Calculated properties

TaAs (tantalum arsenide) (space group I4_1md), freestanding 0.59 nm (001) film, 4 atomic layers, unlike faces with the top one Ta-terminated | RPBE on rescaled r2SCAN geometries | density of states at the Fermi level 0.694 states/(eV atom)
amorphous HfO2 film on amorphous Al2O3, O atom (bonded to 1 Al at 1.77 Å and 2 Hf at 2.05 to 2.57 Å; 1.6 Å from the defect's centre; 0.5 Å into the amorphous HfO2 from the interface) at an O vacancy (charge +2; 1.0 Å into the amorphous Al2O3 from the interface) in a stack | PBEsol ΔSCF on HSE06 geometries (remark: atoms' shifts narrowly missed their lab check; one small model of the interface; includes a wider rearrangement of the stack) | core-level O 1s binding-energy shift (relative to the same atom without the defect) 0.64 eV | initial-state part of the O 1s shift (relative to the same atom without the defect) 0.43 eV | final-state (screening) part of the O 1s shift (relative to the same atom without the defect) 0.21 eV
gas-phase reaction Ga(tBu)3 → GaH(tBu)2 + Me2C=CH2 | r2SCAN-D4//PBE0-D3(BJ) (remark: not checked against measurements) | reaction enthalpy at 298 K 72.0 kJ/mol
clean copper (111) surface, reaction CoCp2 → Co(C5H5)* + C5H5* (CoCp2 = bis(cyclopentadienyl)cobalt) at a full inhibitor layer of acetylacetone (enol) (bound by Hacac → C5H7O2* + ½ H2; 2.7 per nm²), less one molecule per cell,, 1.48 nm² cell, gas at 10 Pa | transition-state theory on rev-vdW-DF2//r2SCAN+rVV10 (remark: not checked against measurements; an unconfirmed saddle; the inhibitors move aside, over an unknown barrier; with estimated vibrations) | log10 of the rate constant of the reaction from the adsorbed state in s⁻¹ (250 °C) -5.0
an interstitial O2 molecule in amorphous In-Ga-Zn oxide (In:Ga:Zn = 1:2:1), at a site beside a void where it rests at charge 0 as a triplet O2 molecule, with O bonded to In at 2.59 Å, and O bonded to In at 2.45 Å, Fermi level at the conduction band minimum, against O2 gas | DD-PBE0 (remark: a learned potential made the glass; not checked against measurements, and a related check on crystals missed; without dispersion; one site in one model; includes a lasting rearrangement of the glass) | formation energy (charge -1) -1.15 eV
hydroxylated low-cristobalite SiO2(101) with 4.9 non-geminal silanols per nm², after 0.6 HF per nm² have adsorbed, removal of one surface atom as H2O(g), 1.63 nm² cell | rev-vdW-DF2//r2SCAN+rVV10 (remark: not checked against measurements; an upper bound) | removal energy (at the easiest site found, with any ligands taken from the surface) 0.64 eV
amorphous InGaZnO4 with a low mass density of 4.75 g cm⁻³, O atom (bonded to 1 In, 1 Ga and 1 Zn at 1.83 to 2.15 Å), defect-free, quenched sample 3 | r2SCAN with semicore states (remark: such values missed their lab check; a learned potential made the glass) | quadrupole coupling C_Q of ¹⁷O 4.10 MHz
a-InGaZnO (In:Ga:Zn = 1:1:4), Zn atom (bonded to 4 O at 1.94 to 2.03 Å), defect-free, quenched sample 2 | r2SCAN with semicore states (remark: such values missed their lab check; a learned potential made the glass) | quadrupole coupling C_Q of ⁶⁷Zn 26.0 MHz